Calculated properties

At the DFT (PBEsol) level, Mo₃Ni (space group Pm3̄m) shows a Debye temperature ΘD from the average sound velocity of 409.2 K.

According to PET-MAD-S 1.6 (machine-learned potential), SnSi3C4 (space group Cm) has a Debye temperature ΘD from the average sound velocity of 841.8 K.

At the DFT (r2SCAN) level, In3GaN4 (space group P3m1) shows a Debye temperature ΘD from the average sound velocity of 417.9 K.

At the DFT (PBE) level, Li₂TaPO₆ (space group R3) shows a Debye temperature ΘD from the average sound velocity of 736.4 K.

As measured, ZrSi2 (Cmcm) has a Debye temperature of 678 K. According to DFT (PBE), ZrSi₂ (space group Cmcm) has a Debye temperature ΘD from the average sound velocity of 566.7 K.

According to PET-OMAD-S (machine-learned potential), Ag₂Hg (space group I4/mmm) has a Debye temperature ΘD from the average sound velocity of 166.3 K.

At the PET-OMat-S (machine-learned potential) level, In7AlN7As (space group Pm) shows a Debye temperature ΘD from the average sound velocity of 350.5 K.

According to DFT (LDA), P₃Sb (space group Pm) has a Debye temperature ΘD from the average sound velocity of 319.5 K.

According to DFT (LDA), Al₂PAs (space group P3m1) has a Debye temperature ΘD from the average sound velocity of 440.6 K.

At the MACE-MPA-0 (machine-learned potential) level, Th2FeN3 (space group Immm) shows a Debye temperature ΘD from the average sound velocity of 377.8 K.

At the CHGNet 0.3.0 (machine-learned potential) level, SiSn (space group Fm3̄m) shows a Debye temperature ΘD from the average sound velocity of 259.5 K.

According to DFT (PBE), InBP₂ (space group P4̄m2) has a Debye temperature ΘD from the average sound velocity of 449.4 K.

According to DFT (PBEsol), CaCl2-type CaBr₂ (space group Pnnm) has a Debye temperature ΘD from the average sound velocity of 181.2 K.

At the DFT (PBEsol) level, MnCo2Ge (space group Fm-3m) shows a Debye temperature ΘD from the average sound velocity of 502.9 K.

Experimentally, CuCl (F-43m) has a Debye temperature of 240 K (sphalerite, 300 K). According to DFT (PBEsol), zinc blende CuCl (space group F4̄3m) has a Debye temperature ΘD from the average sound velocity of 220.9 K.

At the DFT (PBE) level, YInN₂ (space group R3̄m) shows a Debye temperature ΘD from the average sound velocity of 458.6 K.

At the DFT (r2SCAN) level, YScAlN₃ (space group P3m1) shows a Debye temperature ΘD from the average sound velocity of 726.5 K.

As measured, TaB2 (P6/mmm) has a Debye temperature of 452 K (calorimetric, low temperature, acoustic modes only convention, low-temperature heat capacity). According to r2SCAN+rVV10, AlB2-type TaB₂ (space group P6/mmm) has a Debye temperature ΘD from the average sound velocity of 646.1 K.

At the DFT (PBE) level, CuTaO₃ (space group R3̄c) shows a Debye temperature ΘD from the average sound velocity of 402.4 K.

At the PET-OMat-S (machine-learned potential) level, SiGe₉ (space group Imm2) shows a Debye temperature ΘD from the average sound velocity of 348.6 K.

According to DFT (PBE), YGaO₃ (space group P6₃/mmc) has a Debye temperature ΘD from the average sound velocity of 515.3 K.

According to DFT (PBEsol), RuCoAl₂ (space group Fm3̄m) has a Debye temperature ΘD from the average sound velocity of 583.9 K.

Measurements on MoB2 (phase not stated) find a Debye temperature of 534 K (calorimetric, low temperature, acoustic modes only convention, low-temperature heat capacity). At the DFT (PBEsol) level, alpha-MoB2 (space group P6/mmm) shows a Debye temperature ΘD from the average sound velocity of 768.2 K.

According to DFT (PBE), Li₂PbO₂ (space group C2/c) has a Debye temperature ΘD from the average sound velocity of 191.3 K.